Computed values

Calculations on the neutral nickel vacancy (VNi) in RhCoNiAl [No. 119] (periodic cell with 32 atoms) with r²SCAN+rVV10 yield a DOS near EF (about ±0.4 eV) of 0.695 states/eV per atom, a degree of spin polarisation around EF of -51.83 % and a maximum spin magnetic moment on a single atom of 1.855 μB.

With AM05, we obtain for Ni5GaSe8 [No. 119] a DOS near EF (about ±0.4 eV) of 0.636 states/eV per atom.

With r²SCAN, we obtain for La2Au3Zn4Ga [No. 115] a DOS near EF (about ±0.4 eV) of 0.588 states/eV per atom.

With HSE06, we obtain for silver replacing palladium (AgPd) (next to 12 Pd) in WPd4 [No. 166] (1 in every 28 substituted) a DOS near EF (about ±0.4 eV) of 0.738 states/eV per atom.

Calculations on neutral antisite tantalum on the molybdenum sublattice (TaMo) in TaMoS2Se2 [No. 26] (periodic cell with 24 atoms) with r²SCAN+D3(BJ) yield a DOS near EF (about ±0.4 eV) of 0.492 states/eV per atom.

With LDA, we obtain for the neutral palladium vacancy (VPd) (site 1 of 3) in Yb3Pd4 [No. 148] (periodic cell with 28 atoms) a DOS near EF (about ±0.4 eV) of 0.389 states/eV per atom.

With PBEsol, we obtain for MgLa2Rh3Ge4 [No. 115] a DOS near EF (about ±0.4 eV) of 0.618 states/eV per atom.

With r²SCAN, we obtain for strontium replacing barium (SrBa) in Ba3Pt4Sn4 [No. 121] (1 in every 9 substituted) a DOS near EF (about ±0.4 eV) of 0.581 states/eV per atom.

Calculations on zinc replacing molybdenum (ZnMo) in δ1-MoN (doped with 3.7% zinc) with r²SCAN+D3(BJ) yield a DOS near EF (about ±0.4 eV) of 0.514 states/eV per atom.

With HSE06, we obtain for Sn2Ge13Si [Cm] a DOS near EF (about ±0.4 eV) of 0.021 states/eV per atom.

With PBEsol, we obtain for a neutral Nb vacancy in NbVFe2 [P4/mmm] (32-atom cell) (remark: doubtful: it relaxed to a cell whose proportions differ from the given one's by over 8%) a DOS near EF (about ±0.4 eV) of 1.007 states/eV per atom, a degree of spin polarisation around EF of 6.44 %, a M_tot per cell of 1.633 μB and a maximum spin magnetic moment on a single atom of 0.291 μB.

Calculations on the neutral zinc vacancy (VZn) (site 1 of 4) in Mg3ScZn8 [No. 156] (periodic cell with 36 atoms) with BEEF-vdW yield a DOS near EF (about ±0.4 eV) of 0.368 states/eV per atom.

With HSE06, we obtain for V substituting for Hf (14-fold site) in Hf4NiGe4 [C2/m] (1 in 12) a DOS near EF (about ±0.4 eV) of 0.350 states/eV per atom.

Calculations on Fe5Co [P4/mmm] with WC yield a DOS near EF (about ±0.4 eV) of 0.865 states/eV per atom, a degree of spin polarisation around EF of 14.86 % and a maximum spin magnetic moment on a single atom of 2.537 μB.

Calculations on CuAuAg7 [P312] with r²SCAN yield a DOS near EF (about ±0.4 eV) of 0.242 states/eV per atom, a VRH shear modulus G of 27.23 GPa, a Hill Young's modulus EH of 75.61 GPa, an energy of mixing ΔE_mix (reference states: Au2Ag7 and Cu2Ag7, both in space group P-31m) of -7.290 meV atom⁻¹, a νH of 0.389 and a polycrystalline longitudinal sound velocity of 3.650 km/s.

Calculations on the neutral carbon vacancy (VC) in Ge7C [No. 160] (biaxial ε∥ = -1.6% on (111), 32 atoms/cell) with SCAN yield a DOS near EF (about ±0.4 eV) of 0.290 states/eV per atom.

With LDA, we obtain for Ti9NbZn2 [P4/mmm] a DOS near EF (about ±0.4 eV) of 1.352 states/eV per atom.

Calculations on Mg4AuCu2Ga [No. 12] with PBEsol yield a DOS near EF (about ±0.4 eV) of 0.295 states/eV per atom.

Calculations on the neutral strontium vacancy (VSr) (next to 12 Sr) in ordered Sr0.375Ca0.625 [No. 166] (periodic cell with 32 atoms) with HSE06 yield a DOS near EF (about ±0.4 eV) of 0.947 states/eV per atom.

Calculations on lead replacing magnesium (PbMg) in MgYPd2 [No. 123] (1 in every 8 substituted) with HSE06 yield a DOS near EF (about ±0.4 eV) of 0.352 states/eV per atom.

Calculations on Co2Ni2GeSi3 [No. 6] with r²SCAN yield a DOS near EF (about ±0.4 eV) of 0.317 states/eV per atom.

Calculations on lead replacing indium (PbIn) (10-fold site) in Ag4In5 [No. 12] (1 in every 15 substituted) with LDA yield a DOS near EF (about ±0.4 eV) of 0.326 states/eV per atom.

With LDA, we obtain for TaW3Se6Te2 [Pmm2] a DOS near EF (about ±0.4 eV) of 0.294 states/eV per atom.

With PBEsol, we obtain for chlorine replacing sulfur (ClS) (4-fold site) in BaCo2S3 [No. 63] (1 in every 12 substituted) (remark: doubtful) a DOS near EF (about ±0.4 eV) of 0.767 states/eV per atom, a degree of spin polarisation around EF of -1.29 % and a M_tot per cell of 9.425 μB.

With PBEsol, we obtain for Y3AuZn2 [P-3m1] a DOS near EF (about ±0.4 eV) of 0.823 states/eV per atom.

Calculations on hydrogen replacing nitrogen (HN) in CrNbCN [No. 123] (1 in every 8 substituted) with HSE06 yield a DOS near EF (about ±0.4 eV) of 0.251 states/eV per atom, a M_tot per cell of 0.001 μB and a maximum spin magnetic moment on a single atom of 2.928 μB.

Calculations on a neutral Mg-on-Sc antisite in Mg2Sc3MnS8 [R-3m] (28-atom cell) with PBEsol yield a DOS near EF (about ±0.4 eV) of 0.138 states/eV per atom, a degree of spin polarisation around EF of 65.04 %, a M_tot per cell of 7 μB and a maximum spin magnetic moment on a single atom of 3.250 μB.

Calculations on thallium replacing gallium (TlGa) in Hf4ZnGa [No. 124] (1 in every 4 substituted) with r²SCAN yield a DOS near EF (about ±0.4 eV) of 1.044 states/eV per atom.

With PBEsol, we obtain for cadmium replacing zinc (CdZn) in CuZnAs [No. 216] (1 in every 8 substituted) a DOS near EF (about ±0.4 eV) of 0.247 states/eV per atom.

Calculations on Sc4Sn2S7N [No. 42] (dopants on nearby sites) with LDA (remark: doubtful: the average over energy may be far from the value at the Fermi level itself, and can even change the other way) yield a DOS near EF (about ±0.4 eV) of 0.294 states/eV per atom.

With N12, we obtain for Pt3Al [I4/mcm] a DOS near EF (about ±0.4 eV) of 0.534 states/eV per atom.

With mBEEF, we obtain for NiAgCuAl4 [Pm] a DOS near EF (about ±0.4 eV) of 0.335 states/eV per atom.